Compound	Space group	Method	Average surface energy γ_avg of the Wulff particle [J/m2]	Dominant facet family's share of the equilibrium crystal shape (ECS) area [%]	Equilibrium morphology flatness	Elongation of the equilibrium morphology	Wulff shape sphericity Ψ	Nanoparticle formation energy (size 5 nm) [eV atom⁻¹]
MoWTe4	Pmn21, #31	r2SCAN+rVV10	0.37	63	3.69	1.08	0.70	-0.099